Computed values

Formula	Symmetry	Case	Method	Result
ordered InSe₀.₅S₀.₅	-	sheet	PBE+D3	lowest ω_opt(Γ) (< 0 if imaginary) 41.30 cm⁻¹
hafnium monosilicide (HfSi)	Fm3̄m	-	PBEsol	density of electronic states g(E) within roughly 0.2 eV on either side of the Fermi level 0.270 states/eV per atom; average v_F 4.430 10⁵ m/s